Computed values

LaSiBO5 [P31] by r2SCAN -> La RMS displacement per axis at 298 K 0.069 Å, Si RMS displacement per axis at 298 K 0.061 Å, B RMS displacement per axis at 298 K 0.068 Å, O RMS displacement per axis at 298 K 0.085 Å
Ba3MgIr2O9 [#164] by r2SCAN -> Ba RMS displacement per axis at 298 K 0.073 Å, Mg RMS displacement per axis at 298 K 0.074 Å, Ir RMS displacement per axis at 298 K 0.050 Å, O RMS displacement per axis at 298 K 0.082 Å
ZnMn4O8 [#166] by r²SCAN+U -> Zn RMS displacement per axis at 298 K 0.095 Å, Mn RMS displacement per axis at 298 K 0.075 Å, O RMS displacement per axis at 298 K 0.076 Å
MnPtPaO6 [#15] by r2SCAN -> Mn RMS displacement per axis at 298 K 0.070 Å, Pt RMS displacement per axis at 298 K 0.057 Å, Pa RMS displacement per axis at 298 K 0.069 Å, O RMS displacement per axis at 298 K 0.081 Å
ordered Mg0.75Hg0.25S [#31] by r2SCAN -> Mg RMS displacement per axis at 298 K 0.119 Å, Hg RMS displacement per axis at 298 K 0.148 Å, S RMS displacement per axis at 298 K 0.113 Å
Hf2N2S [#164] by r2SCAN -> Hf RMS displacement per axis at 298 K 0.056 Å, N RMS displacement per axis at 298 K 0.066 Å, S RMS displacement per axis at 298 K 0.075 Å
CaTi5O11 [Pnma] by r2SCAN -> Ca RMS displacement per axis at 298 K 0.097 Å, Ti RMS displacement per axis at 298 K 0.065 Å, O RMS displacement per axis at 298 K 0.085 Å
Zr3Cu4Si4 [#71] by r2SCAN -> Zr RMS displacement per axis at 298 K 0.069 Å, Cu RMS displacement per axis at 298 K 0.085 Å, Si RMS displacement per axis at 298 K 0.074 Å
manganese orthosilicate olivine by r²SCAN+U -> Mn RMS displacement per axis at 298 K 0.085 Å, Si RMS displacement per axis at 298 K 0.068 Å, O RMS displacement per axis at 298 K 0.084 Å
Li3LaY2Se6 [#12] by r2SCAN -> Li RMS displacement per axis at 298 K 0.228 Å, La RMS displacement per axis at 298 K 0.106 Å, Y RMS displacement per axis at 298 K 0.100 Å, Se RMS displacement per axis at 298 K 0.103 Å
MgGaRhO4 [#91] by r2SCAN -> Mg RMS displacement per axis at 298 K 0.070 Å, Ga RMS displacement per axis at 298 K 0.062 Å, Rh RMS displacement per axis at 298 K 0.052 Å, O RMS displacement per axis at 298 K 0.068 Å
Na2PdO3 [#12] by r2SCAN -> Na RMS displacement per axis at 298 K 0.094 Å, Pd RMS displacement per axis at 298 K 0.056 Å, O RMS displacement per axis at 298 K 0.074 Å
Mg3BiSb [#11] by r²SCAN+rVV10 -> Mg RMS displacement per axis at 298 K 0.137 Å, Bi RMS displacement per axis at 298 K 0.136 Å, Sb RMS displacement per axis at 298 K 0.116 Å
Rb2Si2S5 [#15] by r²SCAN+rVV10 -> Rb RMS displacement per axis at 298 K 0.172 Å, Si RMS displacement per axis at 298 K 0.130 Å, S RMS displacement per axis at 298 K 0.149 Å
Ag2NiMnO4 [#10] by r²SCAN+U -> Ag RMS displacement per axis at 298 K 0.089 Å, Ni RMS displacement per axis at 298 K 0.071 Å, Mn RMS displacement per axis at 298 K 0.063 Å, O RMS displacement per axis at 298 K 0.076 Å
LaP5O14 [P21/c] by r2SCAN -> La RMS displacement per axis at 298 K 0.076 Å, P RMS displacement per axis at 298 K 0.083 Å, O RMS displacement per axis at 298 K 0.120 Å
rhodium trifluoride (RhF3) [#167] by r2SCAN -> Rh RMS displacement per axis at 298 K 0.064 Å, F RMS displacement per axis at 298 K 0.093 Å
Ba2ZnN2 [I4/mmm] by r2SCAN -> Ba RMS displacement per axis at 298 K 0.103 Å, Zn RMS displacement per axis at 298 K 0.103 Å, N RMS displacement per axis at 298 K 0.128 Å
Hg2GeO4 [Fddd] by r²SCAN+rVV10 -> Hg RMS displacement per axis at 298 K 0.107 Å, Ge RMS displacement per axis at 298 K 0.092 Å, O RMS displacement per axis at 298 K 0.118 Å
Cu(AsF6)F [#74] by r2SCAN -> Cu RMS displacement per axis at 298 K 0.120 Å, As RMS displacement per axis at 298 K 0.137 Å, F RMS displacement per axis at 298 K 0.177 Å
Mg3Ta6O11 [#164] by r2SCAN -> Mg RMS displacement per axis at 298 K 0.068 Å, Ta RMS displacement per axis at 298 K 0.048 Å, O RMS displacement per axis at 298 K 0.067 Å
LiLaS2 [#14] by r2SCAN -> Li RMS displacement per axis at 298 K 0.151 Å, La RMS displacement per axis at 298 K 0.086 Å, S RMS displacement per axis at 298 K 0.095 Å
ScAlWO6 [#163] by r2SCAN -> Sc RMS displacement per axis at 298 K 0.072 Å, Al RMS displacement per axis at 298 K 0.065 Å, W RMS displacement per axis at 298 K 0.057 Å, O RMS displacement per axis at 298 K 0.069 Å
Y2ScInS6 [R3] by r2SCAN -> Y RMS displacement per axis at 298 K 0.098 Å, Sc RMS displacement per axis at 298 K 0.094 Å, In RMS displacement per axis at 298 K 0.102 Å, S RMS displacement per axis at 298 K 0.100 Å